Within r2SCAN meta-GGA, Rh6PbAs4 [P-6m2] is found to have a volume of 16 Å^3/atom.